Relaxed structures from a DFT study of GaAlAs2 (P-4m2) with C on 6.25% of the Al sites (6.8×10²⁰ cm⁻³); ordered alloy, periodic array of neutral dopants, at the undoped r2SCAN lattice

They can include metastable forms, forms that only their symmetry keeps from distorting, and reference structures, such as a clean host or a free molecule. Many lattices were held, and may come from another functional.

A doped cell (15 Al, 32 As, 1 C and 16 Ga atoms, net moment 0.9 μB), relaxed in r2SCAN on the undoped crystal's lattice:
64
Lattice="8.0284 8.0284 0 -8.0284 8.0284 0 0 8.0284 11.3381" pbc="T T T"
Ga -4.002 4.008 -0.001
Ga 4.025 8.034 0
Ga 0.056 3.988 0.056
Ga -7.974 8.059 0.057
Ga -4.068 8.057 0.056
Ga -4.066 12.014 0.056
As -4.012 6.019 1.425
As 0.001 6.026 1.425
As 4.017 6.024 1.424
As -0.042 10.036 1.431
As 4.059 10.036 1.434
As 0 14.049 1.424
As 0.233 2.01 1.585
As -4.245 10.036 1.584
Al 2.009 5.946 2.822
Al -2.005 6.019 2.835
C -6.021 10.037 2.834
Al -2.083 10.033 2.848
Al 2.007 10.037 2.833
Al 6.099 10.033 2.849
Al -2.006 14.048 2.835
Al 2.008 14.13 2.821
As -6.02 11.811 4.085
As 2.007 16.291 4.085
As -2.003 8.025 4.245
As 2.009 7.988 4.235
As -2.002 12.042 4.245
As 6.02 12.041 4.246
As 2.008 12.087 4.234
As -2.01 16.054 4.246
Ga -4.042 8.082 5.611
Ga -7.998 11.99 5.613
Ga -4.041 11.988 5.611
Ga 0.029 16.112 5.614
Ga 0.008 8.019 5.67
Ga 0.008 12.055 5.669
Ga 4.009 12.053 5.669
Ga -4.019 16.047 5.671
As 0.012 5.985 7.063
As -4.007 10.035 7.101
As 0.006 10.037 7.083
As 4.012 10.036 7.085
As -4.024 14.011 7.062
As 0.012 14.088 7.064
As 4.005 14.087 7.062
As -0.004 18.066 7.101
Al -1.992 10.037 8.512
Al 2.008 10.034 8.501
Al -6.02 14.035 8.493
Al -2.007 14.05 8.503
Al 2.01 14.061 8.493
Al 6.022 14.054 8.503
Al -2.018 18.067 8.513
Al 2.009 18.062 8.505
As -1.968 12.032 9.944
As 2.009 12.046 9.905
As -6.021 16.049 9.906
As -2.045 16.069 9.943
As 2.009 16.058 9.921
As 6.06 16.071 9.945
As -2.042 20.064 9.943
As 2.01 20.066 9.922
Ga -0.01 16.063 11.335
Ga -0.008 20.067 11.336
